Calculated properties

| Crystal | Space group | System | Theory | γ_surf [J/m2] | expt. |
|---|---|---|---|---|---|
| W2Al | P42/mnm | (221) surface | DFT (r2SCAN) | 3.0 | - |
| monoclinic SiO₂ | No. 8 | (010) facet | DFT (r2SCAN) | 1.5 | SiO2 (phase not stated): mean surface energy 0.287 J/m² |
| monoclinic MnFeGe₂ | No. 4 | (102) facet | DFT (r2SCAN) | 1.1 | - |
| Mn2Pd3Sn | C2/m | (102) surface | DFT (r2SCAN) | 1.3 | - |
| monoclinic HfTa₃N₆ | No. 11 | (201̄) facet | DFT (r2SCAN) | 1.4 | - |
| monoclinic Ag₂HgSnSe₂S₂ | No. 5 | (110) facet | r2SCAN+rVV10 | 0.4 | - |
| tetragonal Ba₂IrN₂ | No. 139 | (001) facet | DFT (r2SCAN) | 0.6 | - |
| orthorhombic Cd₂ZnS₃ | No. 44 | (132) facet | DFT (r2SCAN) | 0.5 | - |
| orthorhombic Na₂CaI₄ | No. 65 | (010) facet | r2SCAN+rVV10 | 0.2 | - |
| rhombohedral Ga₂Se₃ | No. 167 | (101̄7) facet | DFT (r2SCAN) | 0.1 | - |
| tetragonal Fe₅Al₃B₂ | No. 127 | (100) facet | DFT (r2SCAN) | 2.0 | - |
| orthorhombic CaCl₂ | No. 58 | (210) facet | DFT (r2SCAN) | 0.3 | - |